crystal; case; method; γ_surf [J m⁻²]
orthorhombic NiYO3 perovskite; (010) surface; DFT (r2SCAN); 1.52